PET-OMat-S (machine-learned potential) gives ordered CsGeBr1.5I1.5 [Pmmm, no. 47] a lowest optical phonon at the zone centre (negative if imaginary) of -131.8 cm⁻¹.
r2SCAN meta-GGA predicts that ordered Sr0.5Ca0.5Cd2P2 [C2/m, no. 12] has a mean electron mass of 0.13 m_e.